pristine GaAs(110), etch step (*As)2(*AsH)GaCl → the surface without it + GaCl(g) (GaCl leaving; once the site has reacted with 1 HCl), computational cell spanning 1.35 nm² in the surface plane by r2SCAN+rVV10 (remark: a structure isn't fully relaxed; it's only for a move to another site; the saddle may be that of another motion) → Ga-As distance at the transition state (a bond that the reaction breaks, shortest of 3) 2.95 Å, Ga-As distance at the transition state (a bond that the reaction breaks, longest of 3) 5.18 Å
initially bare 4H-SiC(11-20), after adsorbing 1.9 F per nm², 1.07 nm² cell by r2SCAN+rVV10 (remark: from a provisional projection) → ⟨ICOHP⟩ of F–Si bonds, added F bound to 1 Si -8.75 eV, mean F-Si bond order (ICOBI) for added F bonded to 1 Si 0.66
reaction Ti(N(CH3)2)4* → Ti(CH3NCH2)(N(CH3)2)3* + H* on Si-terminated C54-TiSi2(111) precovered with 8.8 Cl per nm², 1.82 nm² of surface per periodic cell by harmonic transition-state theory on optB88-vdW//rev-vdW-DF2 (remark: the same calculation in rev-vdW-DF2 missed its lab check on clean surfaces' barriers; the surface itself rearranges; an adsorbed state may be short-lived; only a state on top of the layer, and a chemisorbed one may have been missed; the layer has a lower arrangement that the search missed; the layer rearranges into a higher form than its reference, and a lower one may exist; may include a further rebuilding of the surface; may be too fast, as any rise to the separated fragments isn't counted) → log10 k_fwd (s⁻¹) at 200 °C -6.9, log10 k_fwd (s⁻¹) at 300 °C -4.1, log10 k_fwd (s⁻¹) at 400 °C -2.2
NH₂/NH-terminated a-Si₃N₄ (4.3 NH₂ nm⁻², 4.3 NH nm⁻²), etch step (*N)2Si(OH)2 + H2O(g) → (*N)Si(OH)3 + *NH (H2O breaking the Si-N back bond, with a neighbouring group of the surface as the proton's relay; once the site has reacted with 1 H2O), Si site with initial bond lengths Si-O 1.65, 1.66 Å and Si-N 1.74, 1.74 Å, breaking the 1.74 Å bond, 1.16 nm² cell by HSE06-D3(BJ)//r2SCAN+rVV10 (remark: one patch of a glass that a learned potential made; one site of one small amorphous model; the surface is metastable, as it has a lower form) → calculated pre-reaction bandgap of the thin slab with surface states 4.32 eV, pre-reaction highest occupied energy level of the slab with respect to vacuum -5.19 eV, slab LUMO energy vs. vacuum before the reaction step -0.87 eV
amorphous HfO₂ on an amorphous In₃GaZn₂O₈ substrate, O atom (bonded to 4 Hf at 2.10 to 2.17 Å; 3.4 Å from the defect's centre; 5.7 Å into the amorphous HfO2 from the interface) at interstitial H (charge +1; 5.6 Å into the amorphous HfO2 from the interface) in a stack by HSE (remark: one small model of the interface) → q_IAO(O) in the ground state -0.75 e
amorphous In-Ga-Zn oxide (In:Ga:Zn = 3:2:1), O atom (bonded to 2 In and 1 Ga; 2.71 Å from the defect) at an O vacancy (charge +2; the missing O was bonded to 4 In; nearest metals In at 2.4 Å, In at 2.4 Å, In at 2.6 Å, In at 2.7 Å and Ga at 3.3 Å) by r²SCAN (remark: such values missed their lab check; a learned potential made the glass; includes a lasting rearrangement of the glass) → ¹⁷O C_Q 5.66 MHz, electric-field-gradient (EFG) asymmetry η 0.55
near-interface Si dangling bond with three O neighbours in SiO₂/Si(001) (model 2), 2.6 Å into the amorphous SiO2 from interface 1, total charge 0, reaction: Si• + H2S → Si-SH + H by HISS (remark: one path at one site in one model; the bonds that change differ from those named; the released atom ends up bonded, not free; an end point may not be fully relaxed; not checked against measurements) → energy change from the isolated neutral dangling bond and gaseous H₂S to the final state -0.19 eV
B1 PbS, cobalt substitutional on lead by r2SCAN+rVV10 with HSE06 band edges (remark: a charge may not be stable; this method missed its lab check) → highest stable charge state 0.00 e, lowest stable charge state q -1 e
the aqueous oxidation of the Si-Si bond of Si(OH)-Si at a corner of a ten-atom cage cut from silicon and capped with H, as on a (111) face (a cluster model of silicon) by H2O2 with HCl, 3 further explicit waters, etchant at 1 mol/L, its parts already together, multistep oxidation by ωB97M-V/SMD//B3LYP-D4 (remark: this method missed its lab check) → ΔG of the reactant complex vs. separated reactants (25 °C) 20.3 kJ/mol, first transition-state free energy with respect to infinitely separated reactants (silicon–oxygen bond formation and hydrogen transfer, 25 °C) 92.9 kJ/mol, ΔG of the adduct intermediate with respect to the separate reactants at 25 °C 85.6 kJ/mol, ΔG(TS2) vs. separated reactants (Si–O formation, Si–Si and O–O scission, H transfer, 25 °C) 113.0 kJ/mol, ΔG of the product complex vs. separated reactants (25 °C) -489.6 kJ/mol
alpha-Al₂O₃, nickel substitutional on aluminum, overall spin moment 0 μB when the defect charge is +1, 1 μB when it is 0 by DD-r2SCAN (remark: a lower electronic state was found; such barriers missed their lab check, and real ones can be far lower) → classical hole capture barrier at charge 0 from the configuration coordinate diagram 0.09 eV, Marcus hole-capture barrier, q = 0 0.07 eV
Sb at the Σ13 (431)[1̄11] symmetric tilt grain boundary in bcc Mo, solute concentration at the boundary of 1 atom/1.01 nm² by r²SCAN (remark: only its sign was checked against measurements) → Rice-Wang change in cleavage work per impurity atom (negative when embrittling), impurity at its minimum-energy site on either cleaved surface -2.56 eV, solute-induced change in work of separation, with the solute at its most stable site on either fracture surface -0.41 J m⁻²
ZnInGaO₄ (space group R3m), rhenium substitutional on indium, ordered cell, q = +1, 3 unpaired spins, no phonon-electron scattering, isotropic average by r2SCAN + T-matrix and Boltzmann transport (remark: this method missed its lab check on dopants that give free carriers; the defect's scattering is probably a little low; leaves out scattering by the defect's spin or reorientation; the real, disordered material conducts heat much less well) → lattice heat conductivity for 1 × 10¹⁷ defects per cubic centimetre at 300 K 24.0 W/(m K), phononic thermal conductivity at 300 K with 1 × 10¹⁸ defects per cubic centimeter 24.0 W/(m K), lattice heat conductivity for 1 × 10¹⁹ defects per cubic centimeter at 300 K 23.8 W/(m K), lattice thermal conductivity κL (300 K, 1e20 defects/cm³) 22.4 W/(m K), κph (T = 300 K, n_def = 1 × 10²¹ cm⁻³) 16.4 W/(m K)
clean Pd(111), O atom (bonded to C, and to Pd of the surface; accepting an H bond from O) of intact adsorbed acetylacetone (enol), areal coverage of 0.95 per square nanometer by PBEsol ΔSCF on r2SCAN+rVV10 geometries (remark: its lab check passed, but had no case like this) → O 1s BE (vs. EF, one-point calibration to experiment) 530.42 eV
amorphous In-Ga-O with In:Ga = 1:1, In atom (bonded to 6 O; 3.43 Å from the defect) at interstitial H (charge -1; as a hydroxyl; nearest metals Ga at 2.4 Å, Ga at 2.6 Å, Ga at 2.6 Å, In at 2.7 Å and In at 3.4 Å) by LAK on r2SCAN geometries (remark: such values missed their lab check, which had only other elements; a learned potential made the glass; metals trap two of the electrons, and in HSE06 such forms are almost never as stable as charge +1) → indium-115 quadrupolar coupling C_Q 126 MHz
AlN, silicon substitutional on nitrogen, charge state +1, 2 unpaired electrons, free-carrier scattering neglected, defect concentration 1 × 10²⁰ cm⁻³, directionally averaged by PBEsol (partly with r2SCAN force constants) + T-matrix and Boltzmann transport (remark: the same calculation in r2SCAN missed its lab check on dopants that give free carriers; the defect's scattering is probably a little low; leaves out scattering by the defect's spin or reorientation; from a small supercell, whose images affect the defect strongly; sensitive to a small gap between the defect's levels) → lattice thermal conductivity at 300 K with a boundary scattering length of 20 nm 23.3 W/(m K), lattice thermal conductivity at 300 K with a boundary scattering length of 100 nm 40.4 W/(m K), lattice thermal conductivity at 300 K with a boundary scattering length of 1000 nm 53.2 W/(m K)
monoclinic HfO₂, pair made of a tungsten substitutional on hafnium and the oxygen vacancy, O site with Hf coordination number 3 and average bond distance 2.08 Å, supercell moment 2 μB for charge -2, 1 μB for charge -3 by DD-r2SCAN (remark: the spin is unsure; such values missed their lab check) → E_rel (q = -2, from the q = -3 geometry) 0.81 eV, SHR in charge state -2, from the geometry of charge state -3 23, accepting-mode phonon energy ħΩ for charge state -2, along the -2/-3 configuration coordinate 28 meV, E_rel (q = -3, from the q = -2 geometry) 0.81 eV, SHR in charge state -3, from the geometry of charge state -2 22, accepting-mode phonon energy ħΩ for charge state -3, along the -2/-3 configuration coordinate 28 meV
bilayer CdCl₂ with parallel AbC AbC stacking, bottom-up stacking notation, uppercase anions by HSE06 on r2SCAN+rVV10 geometries (remark: not checked against measurements) → calculated band gap 5.22 eV
WC (space group P6̄m2), interstitial sulfur, ground-state site, S source gas: S₂ by PBEsol on rescaled r2SCAN geometries (remark: not checked against measurements) → heat of solution without zero-point correction 4.90 eV, heat of solution with the ZPE correction calculated in r2SCAN 4.96 eV
W(110)-(2×1) with 0.5 ML of O in threefold hollow sites, C atom (in C6H14N; bonded to H, N and 2 C; C-N 1.51 Å, C-C 1.53 Å) of the adsorbed product of the step SiH3(NiPr2) → SiH3* + NiPr2*, areal coverage of 0.88 per square nanometer by r2SCAN ΔSCF on r2SCAN+rVV10 geometries (remark: not checked against measurements; the product may have lower forms) → core-level C 1s binding-energy shift (relative to C bonded to H, N and 2 C in gaseous SiH3(NiPr2), after adding the adsorbate-free surface's work function) -1.33 eV, initial-state part of the C 1s shift (relative to C bonded to H, N and 2 C in gaseous SiH3(NiPr2), after adding the adsorbate-free surface's work function) 0.94 eV, final-state (screening) part of the C 1s shift (relative to C bonded to H, N and 2 C in gaseous SiH3(NiPr2), after adding the adsorbate-free surface's work function) -2.27 eV
first transition state in the aqueous cleavage of the Ge-O bond of Ge(OH)3-OSiH3 (a cluster model of SiGe's oxide) by H3PO4, 4 further explicit waters, etchant at 1 mol/L, associative path; at this point: Ge-O forms by ωB97M-V/SMD//B3LYP-D4 → Wiberg bond order (WBO) of the germanium–oxygen bond to the leaving group 0.71, IAO partial charge of the central Ge 1.76 e, net atomic charge of the leaving O from IAO population analysis -0.99 e, Wiberg bond index of the forming Ge–O bond 0.13
ZnTe, germanium substitutional on tellurium, charge state -2, free-carrier scattering neglected by r2SCAN + T-matrix and Boltzmann transport (remark: this method missed its lab check on dopants that give free carriers; the defect's scattering is probably a little low; the change in the bonds probably reaches beyond the atoms calculated) → lattice heat conductivity for 1 × 10¹⁷ defects per cubic centimetre at 300 K 18.1 W/(m K), phononic thermal conductivity at 300 K with 1 × 10¹⁸ defects per cubic centimeter 18.0 W/(m K), lattice heat conductivity for 1 × 10¹⁹ defects per cubic centimeter at 300 K 17.7 W/(m K), lattice thermal conductivity κL (300 K, 1e20 defects/cm³) 15.0 W/(m K), κph (T = 300 K, n_def = 1 × 10²¹ cm⁻³) 7.84 W/(m K)
clean Al(111) surface after addition of 10.9 H/nm², recoil ejection of AlH from the surface, collective outward-normal kick to AlH, 3 Al-Al and 3 Al-H surface bonds, Al 1.58 Å below the highest atom, 0.83 nm² cell, 0 K by r2SCAN molecular dynamics (remark: this method missed its lab check on differences between elements' cohesive energies; the fragment may still share charge with the slab where its flight was stopped) → threshold recoil energy at which the Al leaves as AlH₄ 4.12 eV
the reaction Ru(acac)3* → Ru(CH3C(O)CHC(CH2)O)(acac)2* + H* on Ru(0001) precovered with 5.0 CH3 per nm², 1.59 nm² cell, acac: acetylacetonate by harmonic transition-state theory on RPBE//rev-vdW-DF2 (remark: may be too fast, as any rise to the separated fragments isn't counted; the reactant is unbound in this method, so this means little) → log10 k_fwd (s⁻¹) at 200 °C 11.0, log10 k_fwd (s⁻¹) at 300 °C 11.4, log10 k_fwd (s⁻¹) at 400 °C 11.6
Ni2Al3 (space group P-3m1), Pd on Ni's site by PBEsol on r2SCAN geometries (remark: not checked against measurements) → solution energy of Pd relative to bulk Pd and bulk Ni -0.22 eV
bare MgO(100), C atom (in C4F5; bonded to C and F, and to O of the surface) of reacted hexafluorobutadiene (split into C4F5 (on Mg and O) and F (on Mg)), coverage 0.71 per nm² by r2SCAN on r2SCAN+rVV10 geometries (remark: other products may be lower) → ground-state partial charge on C from Bader analysis 1.41 e, Bader atomic charge q(C) in the core-hole final state, hole charge counted 0.26 e, core-hole-induced increase in the adsorbate's Bader electron count (overestimates CT) 0.85
otherwise clean InN(10-10), reaction H2(g) + Cl* → H* + HCl(g) (exchange with a surface group; the molecule's H atom bonds to the surface group's Cl atom, and the rest of the molecule stays on the surface) at a surface In atom, a neighbouring N bears H, 1.61 nm² cell by transition-state theory on r2SCAN+rVV10 (remark: not checked against measurements; the products lie above the transition state; the saddle may be that of another motion) → log10 of the reaction rate per free site in s⁻¹ from the gas at 1 Torr and 400 °C -4.2, log10 of the reaction rate per free site in s⁻¹ from the gas at 1 Torr and 550 °C -2.8, log10 of the reaction rate per free site in s⁻¹ from the gas at 1 Torr and 700 °C -1.8
W₂C (space group P3̄1m), manganese diffusing by the vacancy mechanism, on the W sublattice, in a pair with one W vacancy by PBEsol on r2SCAN geometries (remark: the same calculation in r2SCAN missed its lab check; a lower path may be missing) → activation energy of diffusion at a fixed vacancy concentration 2.47 eV
O at an interstitial site near the interface between (112̄0)-oriented 4H-SiC and its SiO₂ overlayer, a-SiO₂, 3.5 Å from interface 1, bonding 1 O + 1 Si (charge +1) / 2 Si (charge -2) by HSE (remark: one site in one model; a metastable level; the defect moves or rebonds away from this site; not converged with the cell's size; this method missed its lab check; includes rebonding) → mass-weighted structural difference between the equilibrium geometries in charge states 0 and -1 16.4 amu^½ Å
bare RuO2(110), ordered monolayer of the amine C18H39N (R-NH2 → RNH2*, R = octadecyl), 5.1 molecules per nm², 2 per cell by rev-vdW-DF2 (remark: not checked against measurements; r2SCAN+rVV10's magnetism here may be an artefact; without spin, though the layer may be magnetic) → average reaction energy per adsorbate (uncoated surface and gas as reference, negative = favourable) -2.76 eV, ΔE_rxn per unit area (vs uncoated surface + gas, negative if exothermic) -14.1 eV/nm²
bare p(2×2) reconstruction of Ge(100), dimers buckled, reaction SiH3(NiPr2) → SiH3* + NiPr2* (dissociative adsorption), cell cross-section 1.28 nm² parallel to the surface by transition-state theory on HSE06-D3(BJ)//r2SCAN+rVV10 (remark: r2SCAN+rVV10 missed its lab check on barriers) → base-10 logarithm of the rate constant (s⁻¹) at 100 °C, with the adsorbed state as the initial state 2.7, base-10 logarithm of the rate constant (s⁻¹) at 200 °C, with the adsorbed state as the initial state 4.7, base-10 logarithm of the rate constant (s⁻¹) at 300 °C, with the adsorbed state as the initial state 6.1, base-10 logarithm of the rate constant (s⁻¹) at 400 °C, with the adsorbed state as the initial state 7.0
AlSb (space group F4̄3m), Be_Al at the Sb core of the 30° Shockley partial dislocation, Burgers vector 1/6⟨112⟩, line along ⟨110⟩, glide plane (111), core structure: glide set, with its core atoms paired along the line, one defect per 17.5 Å of line by r²SCAN → nearest-neighbor distance of Be at the dislocation core, charge state -1 2.44 Å, net atomic charge of Be at the dislocation core from Löwdin population analysis, charge state -1 1.30 e, distance r from the core center, most stable site, charge state -1 2.3 Å, excess Voronoi volume, in the undecorated dislocation core, of the lowest-energy site for defect charge -1 -0.9 %
TMS-functionalized α-cristobalite SiO₂(101) with 2.4 O-TMS and 2.4 OH per nm², Hf atom (in a molecule with no bond to the surface; bonded to O and 11 C) of intact adsorbed Hf(MeCp)2Me(OMe), areal coverage of 0.61 per square nanometer by PBEsol ΔSCF on r2SCAN+rVV10 geometries (remark: its lab check passed, but had no case like this; one of several forms of this termination; its calibration, in a metal, may not carry over; less sure for a transition metal in a compound) → Hf 4f7/2 core ionization energy (relative to the vacuum level of the surface with no adsorbate, calibrated using one experimental peak) 19.86 eV